First-principles data

## AlZnNi4Zr2 (space group P-3m1, trigonal), (10-10) surface plane, 14.1 Å thick layer
SevenNet-l3i5 (machine-learned potential) results
surface energy per unit area: 2.0 J m-2

## Sn3Mg6Ba2 (space group P-62m, hexagonal)
HISS results
DOS near EF (about ±0.4 eV): 0.290 states/eV per atom